pseudomorphic Pt on TiN(111) with a full monolayer of O on the next N sites by RPBE (remark: the same calculation in r2SCAN+rVV10 missed its lab check on wetting; an idealized termination) → formation energy per atom of monolayer 3 relative to the unstrained bulk metal 0.03 eV
pseudomorphic Ti on Zr(0001) by rev-vdW-DF2 (remark: the same calculation in r2SCAN+rVV10 missed its lab check on wetting; a layer relaxed to another structure in this method) → formation energy per atom of monolayer 3 relative to the unstrained bulk metal 0.18 eV
pseudomorphic Os on Al(110) by RPBE (remark: the same calculation in r2SCAN+rVV10 missed its lab check on wetting; the first layer mixes with or tears the substrate; a form with a torn or sheared substrate is lower) → formation energy per atom of monolayer 3 relative to the unstrained bulk metal 0.44 eV, energy to add 2 monolayers together from the unstrained bulk metal, per cell with one atom in each 1.20 eV
Cu grown pseudomorphically on Pd(110) by PBEsol (remark: the same calculation in r2SCAN+rVV10 missed its lab check on wetting; two layers have merged into one denser, buckled layer) → formation energy per atom of monolayer 3 relative to the unstrained bulk metal -0.10 eV
Ir grown pseudomorphically on Ag(110) by RPBE (remark: the same calculation in r2SCAN+rVV10 missed its lab check on wetting; two layers have merged into one denser, buckled layer; a layer relaxed to another structure in this method) → formation energy per atom of monolayer 3 relative to the unstrained bulk metal 0.51 eV
pseudomorphic Mo on Rh(100) by rev-vdW-DF2 (remark: the same calculation in r2SCAN+rVV10 missed its lab check on wetting; a layer relaxed to another structure in this method) → formation energy per atom of monolayer 3 relative to the unstrained bulk metal 0.42 eV
pseudomorphic Cu on Au(110) by PBEsol (remark: the same calculation in r2SCAN+rVV10 missed its lab check on wetting; two layers have merged into one denser, buckled layer) → formation energy per atom of monolayer 3 relative to the unstrained bulk metal -0.08 eV
pseudomorphic Fe on fcc Co(111) by PBEsol (remark: the same calculation in r2SCAN+rVV10 missed its lab check on wetting) → formation energy per atom of monolayer 3 relative to the unstrained bulk metal 0.16 eV
pseudomorphic Al on clean cubic TaN(100) by rev-vdW-DF2 (remark: the same calculation in r2SCAN+rVV10 missed its lab check on wetting; includes a change of the substrate itself; a form with a torn or sheared substrate is lower; a soft, vacancy-free slab, unlike the real crystal; the slab's layers can slide, which moves energies by 0.2 eV) → formation energy per atom of monolayer 3 relative to the unstrained bulk metal 0.05 eV
Os grown pseudomorphically on Au(110) by RPBE (remark: the same calculation in r2SCAN+rVV10 missed its lab check on wetting; two layers have merged into one denser, buckled layer) → formation energy per atom of monolayer 3 relative to the unstrained bulk metal 0.43 eV
Pb grown pseudomorphically on Zr(0001) by RPBE (remark: the same calculation in r2SCAN+rVV10 missed its lab check on wetting; the slab's magnetism may be an artefact; a layer relaxed to another structure in this method) → formation energy per atom of monolayer 3 relative to the unstrained bulk metal 0.09 eV